Computed values

Formula & Space group & System & Theory & Remark & Result \\
\hline
wurtzite AlN & P6$_{3}$mc, #186 & C incorporated on the Al sublattice, net spin 1 μB at charge +2 and 0 μB at charge +1 & r2SCAN & one vibration describes it poorly; one charge would lose its carrier to a band; such values missed their lab check & 1D effective phonon energy ħΩ, charge +2, +2/+1 CCD 51 meV; S (q = +1, from the q = +2 geometry) 17; 1D effective phonon energy ħΩ, charge +1, +2/+1 CCD 72 meV; 0 K emission peak width (FWHM) for capture of a CBM electron by the +2 charge state 0.42 eV \\
InGaZnO$_{4}$ & P2/m, #10 & Li incorporated on the Zn sublattice adjacent to Li incorporated on the Zn sublattice, with its cations ordered, net spin 0 μB at charge 0 and 1 μB at charge -1, in a metastable form at charge -1 & HISS & one vibration describes it poorly; such values missed their lab check & 1D effective phonon energy ħΩ, charge 0, 0/-1 CCD 79 meV; 1D effective phonon energy ħΩ, charge -1, 0/-1 CCD 44 meV \\
cubic In$_{2}$O$_{3}$ & - & N incorporated on the O sublattice, net spin 0 μB at charge +1 and 1 μB at charge 0 & r2SCAN & one charge is never the lowest (negative U); one vibration describes it poorly; such values missed their lab check & 1D effective phonon energy ħΩ, charge +1, +1/0 CCD 52 meV; 1D effective phonon energy ħΩ, charge 0, +1/0 CCD 35 meV \\
wurtzite GaN & P6$_{3}$mc, #186 & Ca incorporated on the Ga sublattice adjacent to Be incorporated on the Ga sublattice, net spin 0 μB at charge 0 and 1 μB at charge -1 & HISS & one vibration describes it poorly; such values missed their lab check & 1D effective phonon energy ħΩ, charge 0, 0/-1 CCD 60 meV; 1D effective phonon energy ħΩ, charge -1, 0/-1 CCD 59 meV \\
anatase TiO2 & I41/amd & Ni on Ti's site, net spin 2 μB at charge +2 and 1 μB at charge +1 & HSE06 & the same atoms are lower as another defect; such values missed their lab check & 1D effective phonon energy ħΩ, charge +2, +2/+1 CCD 35 meV; E(q = +1, R$_{eq}$ of q = +2) − E(q = +1, R$_{eq}$ of q = +1) 1.19 eV; S (q = +1, from the q = +2 geometry) 24; 1D effective phonon energy ħΩ, charge +1, +2/+1 CCD 44 meV; 0 K emission peak width (FWHM) for capture of a CBM electron by the +2 charge state 0.49 eV \\
HfZrO$_{4}$ & Pc, #7 & O vacancy adjacent to Y incorporated on the Zr sublattice, on the O site with 1 Hf + 2 Zr neighbours at a mean 2.11 Å, net spin 1 μB at charge +2 and 0 μB at charge +1 & HISS & such values missed their lab check & 1D effective phonon energy ħΩ, charge +2, +2/+1 CCD 29 meV; E(q = +1, R$_{eq}$ of q = +2) − E(q = +1, R$_{eq}$ of q = +1) 1.48 eV; S (q = +1, from the q = +2 geometry) 42; 1D effective phonon energy ħΩ, charge +1, +2/+1 CCD 31 meV; 0 K emission peak width (FWHM) for capture of a CBM electron by the +2 charge state 0.57 eV \\
antiferrodistortive SrTiO$_{3}$ & - & Rh incorporated on the Ti sublattice, net spin 3 μB at charge +2 and 2 μB at charge +1 & r2SCAN & depends on the cell's size; may include a distortion of the host itself; such values missed their lab check & 1D effective phonon energy ħΩ, charge +2, +2/+1 CCD 34 meV; E(q = +1, R$_{eq}$ of q = +2) − E(q = +1, R$_{eq}$ of q = +1) 0.68 eV; S (q = +1, from the q = +2 geometry) 13; 1D effective phonon energy ħΩ, charge +1, +2/+1 CCD 38 meV \\
monoclinic HfO2 & P21/c & In on Hf's site next to Lu on Hf's site, net spin 1 μB at charge -1 and 0 μB at charge -2, in a metastable form at charge -2 & HSE06 & one charge is never the lowest (negative U); the pair isn't bound at some charges; such values missed their lab check & 1D effective phonon energy ħΩ, charge -1, -1/-2 CCD 26 meV; E(q = -2, R$_{eq}$ of q = -1) − E(q = -2, R$_{eq}$ of q = -2) 1.26 eV; S (q = -2, from the q = -1 geometry) 38; 1D effective phonon energy ħΩ, charge -2, -1/-2 CCD 28 meV; 0 K emission peak width (FWHM) for capture of a CBM electron by the -1 charge state 0.53 eV \\
sapphire (Al$_{2}$O$_{3}$) & - & H at an interstitial site adjacent to Zn incorporated on the Al sublattice, net spin 2 μB at charge +2 and 1 μB at charge +1 & HISS & it has rearranged away from the named sites; one vibration describes it poorly; such values missed their lab check & 1D effective phonon energy ħΩ, charge +2, +2/+1 CCD 22 meV; S (q = +1, from the q = +2 geometry) 62; 1D effective phonon energy ħΩ, charge +1, +2/+1 CCD 21 meV; 0 K emission peak width (FWHM) for capture of a CBM electron by the +2 charge state 0.57 eV \\